Simulation summary

* tetragonal In<sub>4</sub>KAs<sub>3</sub>Se<sub>2</sub> in P-4m2, no. 115: r2SCAN+rVV10 density 5.08 g/cm³, energy above competing phases 28 meV/atom, cohesive energy 3.24 eV/atom
* trigonal CdNi<sub>3</sub>Mg<sub>8</sub>Sb<sub>3</sub>Te<sub>6</sub> in P3m1, no. 156: r2SCAN density 5.50 g/cm³, energy above competing phases 58 meV/atom, cohesive energy 3.08 eV/atom, states at Fermi level 0.21 per eV per atom
* rhombohedral Y<sub>2</sub>LaO<sub>4</sub> in R-3m, no. 166: r2SCAN+rVV10 density 6.21 g/cm³, energy above competing phases 91 meV/atom, cohesive energy 7.08 eV/atom, states at Fermi level 0.23 per eV per atom
* tetragonal Zn<sub>2</sub>PCl in I-42d, no. 122: r2SCAN+rVV10 density 3.81 g/cm³, energy above competing phases 23 meV/atom, cohesive energy 2.73 eV/atom
* CsCuTeS7 in P21: PBEsol density 3.18 g/cm³, energy above competing phases 86 meV/atom
* rhombohedral Hg<sub>2</sub>Ag<sub>5</sub> in R-3m, no. 166: optB86b-vdW density 11.80 g/cm³, states at Fermi level 0.287 per eV per atom
* Co3BeSi2 in Cmmm: r2SCAN density 6.83 g/cm³, energy above competing phases 65 meV/atom, cohesive energy 4.98 eV/atom, states at Fermi level 0.31 per eV per atom
* hexagonal AlBeNd<sub>3</sub>S<sub>7</sub> in P6<sub>3</sub>, no. 173: r2SCAN density 4.32 g/cm³, energy above competing phases 1 meV/atom
* LiCdAlP2 in P-4m2: r2SCAN density 3.60 g/cm³, cohesive energy 3.14 eV/atom
* trigonal La<sub>3</sub>AsP<sub>2</sub> in P-3m1, no. 164: r2SCAN+rVV10 density 5.42 g/cm³, energy above competing phases 2 meV/atom, cohesive energy 5.63 eV/atom, states at Fermi level 0.02 per eV per atom
* monoclinic Ir<sub>2</sub>Si<sub>2</sub>O<sub>7</sub> in C2/m, no. 12: r2SCAN density 7.53 g/cm³, energy above competing phases 333 meV/atom, cohesive energy 5.63 eV/atom
* rhombohedral In<sub>4</sub>Ba<sub>3</sub>O<sub>9</sub> in R32, no. 155: r2SCAN density 6.83 g/cm³, energy above competing phases 18 meV/atom, cohesive energy 4.82 eV/atom
* HgTiO3 in R-3: r2SCAN+U density 7.94 g/cm³, energy above competing phases 58 meV/atom
* monoclinic Co<sub>2</sub>NiTe<sub>6</sub> in C2/m, no. 12: r2SCAN density 7.76 g/cm³, energy above competing phases 42 meV/atom, cohesive energy 3.23 eV/atom, states at Fermi level 0.42 per eV per atom
* rhombohedral ZrCs<sub>2</sub>Te<sub>3</sub>O<sub>12</sub> in R-3m, no. 166: r2SCAN density 5.56 g/cm³, energy above competing phases -101 meV/atom, cohesive energy 4.45 eV/atom
* monoclinic Ir<sub>2</sub>OsMo in P2/m, no. 10: r2SCAN density 19.37 g/cm³, energy above competing phases 89 meV/atom, cohesive energy 7.22 eV/atom, states at Fermi level 0.55 per eV per atom